r2SCAN with a full core hole gives an O atom (neighbours Zn at 2.00 Å (which has 4 O), Zn at 2.00 Å (4 O), Zn at 2.06 Å (4 O), Zn at 2.15 Å (4 O), Zn at 2.31 Å (4 O)) in amorphous InGaZnO4 of low density (5.53 g/cm³) (defect-free, quenched sample 4, 1 eV broadening, energy scale calibrated to ZnO's measured peak) (remark: such values missed their lab check; a learned potential made the glass) an O K-edge XANES onset energy at σ = 0.25 Mb of 532.28 eV, an intensity-weighted mean energy of the O K-edge absorption (528–548 eV) of 538.32 eV, an E_peak (O K-edge XAS, peak 1 of 3) of 534.2 eV, a hν at the 2nd of 3 O K-edge absorption maxima of 536.4 eV and an energy of the 3rd of 3 absorption maxima at the oxygen K edge of 538.7 eV.